{"compound": "Sr2RuCuZn6", "space_group": "C2/m, #12", "system": "+1% biaxial strain in the (001) plane", "method": "DFT-PBEsol", "volume [Å³/atom]": 20.2}
{"compound": "B2AsN", "space_group": "R3m, #160", "method": "DFT-PBEsol", "remark": "doubtful: the cell is unstable against strain in DFT", "shear modulus (Hill average) [GPa]": 82.88, "Young's modulus (Hill average) [GPa]": 217.2, "elastic constant C11 [GPa]": 261.4, "elastic constant C12 [GPa]": 170.1, "elastic constant C13 [GPa]": 88.26, "elastic constant C33 [GPa]": 529.2}